Simulation summary

S-for-Al substitution at the Σ7 (321)[-111] STGB of CsCl-type RuAl, 1 solute atom per 1.00 nm² | RPBE (remark: not checked against measurements) | Rice-Wang change in the work of separation per solute atom (negative if embrittling) (solute at its most stable site on either fracture surface): -1.08 eV
interstitial O at the Σ7 (321)[-111] symmetric tilt grain boundary in CsCl-type NiAl, one solute atom per 0.92 nm² | PBEsol (remark: not checked against measurements) | Rice-Wang change in the work of separation per solute atom (negative if embrittling) (solute left where the cleavage finds it): -1.00 eV
Cl segregated at the Σ5 (310)[001] symmetric tilt grain boundary in bcc Mo, 1 solute atom per 0.78 nm² | PBEsol (remark: only its sign in r2SCAN was checked against measurements) | Rice-Wang change in the work of separation per solute atom (negative if embrittling) (solute left where the cleavage finds it): -4.03 eV
interstitial C at the Σ3 (111)[1-10] symmetric tilt grain boundary in fluorite NiSi2, one solute atom per 0.88 nm² | RPBE (remark: not checked against measurements) | Rice-Wang change in the work of separation per solute atom (negative if embrittling) (solute at its most stable site on either fracture surface): -0.22 eV
Ti-doped (10-12)[1-210] symmetric tilt GB in hcp Ru, 1 solute atom per 0.69 nm² | RPBE (remark: only its sign in r2SCAN was checked against measurements) | Rice-Wang change in the work of separation per solute atom (negative if embrittling) (solute at its most stable site on either fracture surface): -0.06 eV
Sn impurity at the Σ5 (310)[001] symmetric tilt grain boundary in face-centered cubic Rh, 1 solute atom per 0.91 nm² | RPBE (remark: only its sign in r2SCAN was checked against measurements) | Rice-Wang change in the work of separation per solute atom (negative if embrittling) (solute left where the cleavage finds it): -0.74 eV
Ta replacing Si at the (011) twin boundary in C54-phase TiSi₂, area per solute 1.13 nm², axis convention a < b < c | RPBE (remark: not checked against measurements; the fracture surfaces are metastable) | Rice-Wang change in the work of separation per solute atom (negative if embrittling) (solute at its most stable site on either fracture surface): -0.58 eV
O at the Σ3 (112)[1-10] symmetric tilt grain boundary in fcc Ir, one solute atom per 0.72 nm² | RPBE (remark: only its sign in r2SCAN was checked against measurements) | Rice-Wang change in the work of separation per solute atom (negative if embrittling) (solute at its most stable site on either fracture surface): -3.86 eV
interstitial N at the RuAl(110)/Si-terminated 3C-SiC(111) interface, solute coverage 1 atom per 1.64 nm², 13:20 coincidence cell, 16.1° rotation, SiC strained 0.8% and -1.3% | r2SCAN (remark: this method missed its lab check; an idealized interface, with no sites tried inside the SiC; includes a transfer of charge that parted faces wouldn't have) | Rice-Wang change in the work of separation per solute atom (negative if embrittling) (solute on the SiC fracture surface): -0.31 eV | change in the work of separation per area (solute on the SiC fracture surface): -0.03 J/m²
In at the Σ9 symmetric tilt grain boundary with [1-10] tilt axis and (221) habit plane in fcc Cu, 1 solute atom per 0.77 nm² | RPBE (remark: only its sign in r2SCAN was checked against measurements) | Rice-Wang change in the work of separation per solute atom (negative if embrittling) (solute at its most stable site on either fracture surface): -0.78 eV
Mn substituting for Al at the coincidence interface of NiAl(110) with O-terminated α-quartz SiO2(0001), one solute atom per 1.74 nm², matched at 15:8 surface cells, rotated by 30°, SiO2 strained by 2.9% and 0.8% | r2SCAN (remark: this method missed its lab check; an idealized interface, with no sites tried inside the SiO2; the partner has distorted; the conductor would break within itself first; the fracture surfaces are metastable; the bare oxygen-rich face may have a lower form) | Rice-Wang change in the work of separation per solute atom (negative if embrittling) (solute on the NiAl fracture surface): -0.11 eV | change in the work of separation per area (solute on the NiAl fracture surface): -0.01 J/m²
C at the coincidence interface of Rh(111) with two sheets of graphene, one solute atom per 0.81 nm², matched at 13:16 surface cells, rotated by 13.9°, graphene strained by -1.6% and -1.6% | rev-vdW-DF2 (remark: the same calculation in r2SCAN missed its lab check; an idealized interface, with no sites tried inside the graphene) | Rice-Wang change in the work of separation per solute atom (negative if embrittling) (solute on the Rh fracture surface): -0.22 eV
interstitial F at the coincidence interface of tetragonal MoSi2(110) with Ti-terminated TiN(111), one solute atom per 0.71 nm², matched at 4:9 surface cells, rotated by 0.1°, TiN strained by 0.9% and 0.6% | r2SCAN (remark: this method missed its lab check; an idealized interface, with no sites tried inside the TiN; the conductor would break within itself first) | Rice-Wang change in the work of separation per solute atom (negative if embrittling) (solute on the TiN fracture surface): -3.73 eV | change in the work of separation per area (solute on the TiN fracture surface): -0.84 J/m²
Pb at the Σ9 (221)[1-10] symmetric tilt grain boundary in fcc Au, one solute atom per 0.77 nm² | PBEsol (remark: only its sign in r2SCAN was checked against measurements) | Rice-Wang change in the work of separation per solute atom (negative if embrittling) (solute at its most stable site on either fracture surface): -0.97 eV
P_Al at the (112)[1-10] symmetric tilt grain boundary in θ-CuAl₂, 1 solute atom per 0.83 nm² | PBEsol (remark: not checked against measurements; the fracture surfaces are metastable) | Rice-Wang change in the work of separation per solute atom (negative if embrittling) (solute left where the cleavage finds it): -1.05 eV
O at the Mo/TaN coincidence phase boundary, (110) plane of Mo against the Ta-terminated (0001) plane of WC-type TaN, solute coverage 1 atom per 1.05 nm², 15:14 coincidence cell, 0.4° rotation, TaN strained 1.4% and -0.7% | PBEsol (remark: the same calculation in r2SCAN missed its lab check; an idealized interface, with no sites tried inside the TaN) | Rice-Wang change in the work of separation per solute atom (negative if embrittling) (solute on the Mo fracture surface): -1.71 eV
P at the Cu/TaN coincidence phase boundary, (111) plane of Cu against the N-terminated (0001) plane of WC-type TaN, solute coverage 1 atom per 0.66 nm², 4:3 coincidence cell, 30° rotation, TaN strained -0.6% and -0.6% | r2SCAN (remark: this method missed its lab check; an idealized interface, with no sites tried inside the TaN; the fracture surfaces are metastable) | Rice-Wang change in the work of separation per solute atom (negative if embrittling) (solute on the TaN fracture surface): -1.00 eV | change in the work of separation per area (solute on the TaN fracture surface): -0.24 J/m²
S substituting for Al at the coincidence interface of Al-terminated θ-CuAl2(001) with two sheets of graphene, 1 solute atom/1.08 nm², supercell matching 3:20 surface cells, rotation θ = 15°, ε(graphene) = 3.5%, -0.4% | r2SCAN+rVV10 (remark: the same calculation in r2SCAN missed its lab check; an idealized interface, with no sites tried inside the graphene) | Rice-Wang change in the work of separation per solute atom (negative if embrittling) (solute on the CuAl2 fracture surface): -0.54 eV | change in the work of separation per area (solute on the CuAl2 fracture surface): -0.08 J/m²
As incorporated on the Si sublattice where Si-terminated CoSi₂(111) meets Ti(0001) in a coincidence lattice, A = 0.86 nm² per solute, coincidence lattice of 7:12 surface meshes, azimuthal rotation 10.9°, Ti strained by -2.2% and -2.2% | PBEsol (remark: the same calculation in r2SCAN missed its lab check; an idealized interface, with no sites tried inside the Ti; the partner has distorted; the fracture surfaces are metastable; the interface was relaxed in a higher electronic state; the conductor would break within itself first) | Rice-Wang change in the work of separation per solute atom (negative if embrittling) (solute on the CoSi2 fracture surface): -0.66 eV
substitutional Cl on the Ir site at the Σ3 (112)[1-10] symmetric tilt grain boundary of CsCl-type IrAl, 1 solute atom per 0.88 nm² | PBEsol (remark: not checked against measurements) | Rice-Wang change in the work of separation per solute atom (negative if embrittling) (solute left where the cleavage finds it): -4.71 eV